* NaPaN2 [R-3m]: r2SCAN+rVV10 cell volume per atom 15 Å³ per atom